a-SiO₂ with an OH site density of 4.1 sites/nm², HfCl4 adsorbed on a full inhibitor layer of 1,2,4-triazole (bound by triazole + OH* → C2H2N3* + H2O; 3.4 per nm²), less one molecule per cell,, A = 1.45 nm² per cell / transition-state theory on r2SCAN+rVV10 (remark: not checked against measurements; one patch of a glass that a learned potential made; the slab has a lower form; with estimated vibrations) / Arrhenius E_a for molecular desorption at 250 °C 1.67 eV / log10(ν_des / s⁻¹) for desorption of the intact molecule at 250 °C 18.6 / decadic logarithm of the molecular desorption rate constant in s⁻¹ at 150 °C -1.2 / decadic logarithm of the molecular desorption rate constant in s⁻¹ at 250 °C 2.6 / decadic logarithm of the molecular desorption rate constant in s⁻¹ at 350 °C 5.1
hydroxylated MgO(111) with a bridging OH surface density of 13.1 per nm², reaction OH* + aniline → NHPh* + H2O (surface group's replacement), A = 0.91 nm² per surface cell / r2SCAN+rVV10 (remark: not checked against measurements; a lower path may exist; includes a rearrangement after desorption; the product isn't quite the equation's) / overall reaction barrier, maximum energy rise from any state to a subsequent state, including product desorption 2.64 eV
β-gallium oxide, C(O)–V(O) pair, charge -2, on the O site with 3 Ga at 1.84 to 1.94 Å and the O site with 4 Ga at 1.87 to 2.07 Å, atom: Ga with 4 O at 1.92 to 2.28 Å and 1 C at 1.93 Å, 1.9 Å from the defect / HSE06 ΔSCF on r2SCAN geometries (remark: such values missed their lab check, which had only other elements) / Ga 2p binding energy shift with respect to the corresponding site in the pristine bulk -1.41 eV / Ga 2p binding energy minus its site-averaged value in the defect-free lattice -1.45 eV
silver (No. 225), Ru on Ag's site at the intrinsic stacking fault on (111) / PBEsol on r2SCAN geometries (remark: not checked against measurements; this method finds another magnetic state) / segregation energy at the site closest to the fault plane (negative = bound) 0.072 eV / E_seg at the most stable site near the fault, negative for binding 0.001 eV
non-crystalline InGaZnO₄, O atom (bonded to 1 In, 1 Ga and 1 Zn; 3.47 Å from the defect) at interstitial H (charge -1; as a hydroxyl; nearest metals Zn at 2.4 Å, Zn at 2.6 Å, In at 2.8 Å, In at 2.8 Å and In at 2.9 Å) / LAK on r2SCAN geometries (remark: such values missed their lab check; a learned potential made the glass; it may ionize in a larger cell; metals trap two of the electrons, and in HSE06 such forms are almost never as stable as charge +1) / C_Q (e²qQ/h) of ¹⁷O 4.78 MHz
Pca2₁ Hf₀.₅Zr₀.₅O₂ with In on 3.12% and Ta on 3.12% of the cation sites, no applied stress, one SQS realization with cell contents Hf₁₅Zr₁₅InTaO₆₄ / r²SCAN (remark: not checked against measurements) / lattice constant a 5.267 Å / lattice constant b 5.048 Å / unit-cell dimension along the c axis 5.079 Å
bare AlN (101̄0) substrate, surface Al atom (bonded to 3 N, and to O of the adsorbate; 0.1 Å above the adsorbate-free surface's top heavy atom; one of 2 alike) beside reacted acetylacetone (enol) (split into C5H7O2 (on Al and N) and H (on N)), adsorbate coverage of 1.08 per nm² / r2SCAN ΔSCF on r2SCAN+rVV10 geometries (remark: its lab check passed, but had no case like this; other products may be lower) / Al 2p3/2 binding energy shift relative to the substrate peak 0.49 eV / initial-state Al 2p3/2 chemical shift referenced to the substrate signal 0.23 eV / final-state relaxation term in BE(Al 2p3/2) − BE(substrate Al 2p3/2) 0.26 eV
polar o-phase (Pca21) ZrO₂ (101) film with 8 layers of metal ions and vacuum on both sides, clean slab at -3% equibiaxial strain, polar axis along [001], surfaces named for the initial (as-cut) polarization direction / r2SCAN+rVV10 (remark: not checked against measurements; the film left that phase as it relaxed, and what it became depends on the search) / effective coordination number in cation layer 1, counted from the positively polarized surface 5.0 / effective coordination number in cation layer 2, counted from the positively polarized surface 6.3 / effective coordination number in cation layer 3, counted from the positively polarized surface 6.4 / effective coordination number in cation layer 4, counted from the positively polarized surface 6.3 / effective coordination number in cation layer 5, counted from the positively polarized surface 6.3 / effective coordination number in cation layer 6, counted from the positively polarized surface 6.4
GaN with 33.3% cation-site In doping in the layered-hexagonal (h-BN-type) phase, layers held planar, on a wurtzite-phase (0001) template at +1% epitaxial strain, single quasirandom Ga₃₂In₁₆N₄₈ supercell / r2SCAN+rVV10 (remark: not checked against measurements) / lattice constant a 3.328 Å / unit-cell dimension along the c axis 5.140 Å
Ca-substituted perovskite SrTiO₃ (4 Ca on Sr sites per 8 formula units), single SQS, (110) film under -2% biaxial strain, space group Pm, pseudocubic axes a ≤ b / LDA (remark: not checked against measurements; the perovskite cell's tilts and polarity may come from its cation order; for one orientation of the dopants) / average M–X–M angle between connected octahedra 159.3 ° / largest departure of a unit-cell angle from 90° 2.0 °
gaseous Ga(vinyl)3⁺, doublet, cation of: trivinylgallium / ωB97X-D3(BJ) / smallest gallium–carbon internuclear separation (central atom to ligand) 1.907 Å / longest center-to-ligand Ga–C distance 2.181 Å / smallest C–Ga–C valence angle 104 ° / largest ∠C–Ga–C 148 °
Si-Si scission by H2O(l) (Si model cluster: Si(OH)₂F-SiH₃), neat H₂O, associative path, 3 added explicit H₂O / PBE0-D3(BJ)/SMD//B3LYP-D4 (remark: this method missed its lab check) / G(reactant complex) − G(separated reactants) at 25 °C 3.3 kJ mol⁻¹ / first transition-state free energy with respect to infinitely separated reactants (silicon–oxygen bond formation and hydrogen transfer, 25 °C) 51.2 kJ mol⁻¹ / Gibbs free energy of the intermediate (adduct) relative to the separated reactants at 25 °C 46.0 kJ mol⁻¹ / G_rel of TS2 (Si–Si scission + 3 H transfers, 25 °C, zero at isolated reactants) 81.4 kJ mol⁻¹ / relative Gibbs energy of the post-reaction complex (25 °C, separated reactants as zero) -90.3 kJ mol⁻¹
MoOI₂* on Mo(321) / RPBE//rev-vdW-DF2 (remark: the same calculation in rev-vdW-DF2 missed its lab check; a bond is so stretched that an adsorbate may be little more than its pieces; some starts fell apart, so it may be short-lived) / E_ads (negative if bound) -5.48 eV / formation energy (reference phases: Mo(s), HI(g), H₂O(g), H₂(g)) -5.05 eV
gaseous TiF(OH)3⁻, doublet, anion of: fluorotrihydroxotitanium / ωB97X-D3(BJ) / lowest spin population of any hydroxido ligand from Hirshfeld analysis 0.02 / max. Hirshfeld spin on one OH ligand 0.03
amorphous In-Ga oxide (In:Ga = 1:2), metal with a share of the trapped electrons at interstitial H (charge -1; with two electrons trapped on metals) / HSE06 ΔSCF on r2SCAN geometries (remark: not checked against measurements; a learned potential made the glass; without the cell's charged background, about 0.2 eV higher per unit of positive charge; some sites may ionize in a larger cell; most sites include a lasting rearrangement of the glass; most sites are probably less stable than at charge +1) / In 3d ⟨ΔE_b⟩ over 12 In sites (zero at the mean In binding energy of the film without defects) -0.46 eV / minimum In 3d core-level binding-energy shift over 12 In sites (relative to the In mean in the defect-free film) -1.07 eV / In 3d binding energy minus its mean over In atoms in the defect-free film, highest of 12 sites where the atom in question is In 0.29 eV / In 3d BE shift vs. the defect-free film's In mean (average of the 3 sites with 3 O as bonded neighbors) -0.20 eV / In 3d BE shift vs. the defect-free film's In mean (average of the 5 sites with 4 O as bonded neighbors) -0.54 eV / In 3d BE shift vs. the defect-free film's In mean (average of the 3 sites with 5 O as bonded neighbors) -0.59 eV
amorphous indium gallium zinc oxide with an atomic ratio of In:Ga:Zn = 1:1:2, H atom (neighbours Zn at 1.75 Å (which has 3 O), In at 1.90 Å (4 O); nearest O at 2.97 and 2.99 Å) at an O vacancy holding one H (charge +1; as H on metal; the missing O was bonded to 2 In and 2 Zn; nearest metals Zn at 1.9 Å, In at 2.1 Å, In at 2.5 Å, Zn at 3.0 Å and Ga at 3.4 Å) / HSE06 on r2SCAN geometries (remark: such values missed their lab check, which had only other elements; a learned potential made the glass) / quadrupolar coupling C_Q(²H) 0.048 MHz / EFG asymmetry parameter η 0.56
lanthanum-doped Hf₀.₇₅Zr₀.₂₅O₂ in the polar Pca2_1 phase, La on 12.5% of cation sites with compensating V_O on 3.12% of O sites, no applied stress, random alloy modelled by one Hf₂₁Zr₇La₄O₆₂ SQS, single-domain, axis convention: 1 the longest axis, 3 parallel to P on the fluorite-referenced branch / r²SCAN (remark: not checked against measurements) / elastic tensor component C11 284 GPa / elastic tensor component C22 350 GPa / elastic tensor component C33 328 GPa / elastic tensor component C23 139 GPa / elastic tensor component C13 145 GPa / elastic tensor component C12 117 GPa
wurtzite CdSe (P63mc), Ti on Cd's site / r2SCAN+rVV10 with HSE06 band edges (remark: spin-orbit coupling matters here, and is left out; less sure for a partly filled d or f shell; this method missed its lab check) / trap level E_t − E_v (1+/2+) 0.79 eV / trap depth E_c − E_t (1+/2+) 0.79 eV / trap level E_t − E_v (0/1+) 1.51 eV / trap depth E_c − E_t (0/1+) 0.08 eV [experiment: CdSe (P63mc): defect level above the valence band 1.69 eV (for Ti, donor (0/+), substitutional on cation site)]
gaseous In(NMe2)3 / PBE0-D3(BJ) / dipole moment of the molecule, μ 0.61 D / HOMO energy level -5.65 eV / calculated HOMO–LUMO gap 4.82 eV / zero-point vibrational energy (ZPVE) 639.2 kJ mol⁻¹ / S°_298 529 J/(mol K) / harmonic ν̃ of the most intense IR band 2948 cm⁻¹
gaseous RuBr3, name: ruthenium tribromide / binary-encounter-Bethe (BEB) theory on Hartree-Fock orbitals with an ωB97M-V threshold (remark: not checked against measurements; Hartree-Fock's electronic state may differ from DFT's) / σ_max (total electron-impact ionization) 15.9 Å² / electron impact energy at maximum σ_ion 65 eV
N-substituted 4H-SiC (P63mc, dopant concentration 7.6×10²⁰ cm⁻³, 1.56% of Si positions), charge-neutral periodic doping, quasicubic site bonded to 4 carbon atoms, cell fixed to the undoped r2SCAN lattice, dopant site symmetry m, no spin-orbit interaction / HSE06 on r2SCAN geometries (remark: not checked against measurements; another form is close in energy, and other methods may prefer it) / energy shift upon doping of the lowest majority-spin level of the split conduction band minimum -0.074 eV / percentage spectral weight in the lowest-lying majority-spin level of the split conduction band bottom 24 % / dopant-induced energy shift of the second-lowest level arising from conduction-band-edge splitting in the majority-spin channel 0.041 eV / spectral weight of the second-lowest level into which the conduction band edge splits (majority spin) 64 %
amorphous In-Ga-Zn oxide (In:Ga:Zn = 2:2:1), In atom (with a share of the trapped electrons; neighbours O at 2.14, 2.17 and 2.20 Å; nearest metal Ga at 2.71 Å; 5.78 Å from the defect) at interstitial H (charge -1; as a hydroxyl; nearest metals Zn at 2.5 Å, In at 2.7 Å, Zn at 2.7 Å, In at 3.0 Å and Ga at 3.1 Å) / HSE06 on r2SCAN geometries (remark: such values missed their lab check, which had only other elements; a learned potential made the glass; metals trap two of the electrons, and in HSE06 such forms are almost never as stable as charge +1) / nuclear quadrupole interaction constant C_Q(¹¹⁵In) -352 MHz / EFG asymmetry parameter η 0.29
As dangling bond (backed by one As, one Ga and one In) with added H near the interface of Al2O3 on As-terminated In0.5Ga0.5As(001), 0.9 Å beneath the top (001) surface of In₀.₅Ga₀.₅As, As-terminated, in contact with Al₂O₃, interface 1 / HISS (remark: one site in one model; a lower structure may be missing; not checked against measurements) / binding energy relative to an isolated H atom with the Fermi level at midgap of In₀.₅Ga₀.₅As (positive = bound) 2.83 eV
gamma-CuBe, cell and coordinates from the r²SCAN meta-GGA / HSE06 + Boltzmann transport with a constant mean free path (remark: not checked against measurements) / transverse orbital magnetoresistance Δρ/ρ at Bλ = 100 T nm (averaged over three axes) 0.26 % / transverse orbital magnetoresistance Δρ/ρ at Bλ = 1000 T nm (averaged over three axes) 9.5 % / orbital contribution to the longitudinal magnetoresistance at Bλ = 100 T nm, averaged over x, y and z 0.089 % / orbital contribution to the longitudinal magnetoresistance at Bλ = 1000 T nm, averaged over x, y and z 5.0 %